First-principles data

The (11-2) surface of Sr2CaMoO6 (space group P21/c) was studied in r²SCAN+rVV10, where its ionization energy equals 5.48 eV.

The (010) face of VAcO₄ (space group No. 64) was studied in DFT-r2SCAN, where its ionization energy equals 7.27 eV.

The (001) surface of Ba2MgGe2O7 (space group P-421m) was studied in r²SCAN+rVV10, where its ionization energy equals 3.51 eV.

The (001) face of strontium metaborate (SrB₂O₄) (space group No. 60) was studied in r²SCAN+rVV10, where its ionization energy equals 6.14 eV.

The (100) face of TaSbO₅ (space group No. 14) was studied in DFT-r2SCAN, where its ionization energy equals 7.46 eV.

Within r²SCAN+rVV10, the (010) face of AlLiTeSe (space group No. 33) is found to have an ionization energy of 6.01 eV.

The (011̄2) face of W₆IrAl₅Bi₆O₃₆ (space group No. 150) was studied in DFT-r2SCAN, where its ionization energy equals 6.09 eV.

Within r²SCAN+rVV10, the (010) surface of GaTeI (space group Pnnm) is found to have an ionization energy of 6.01 eV.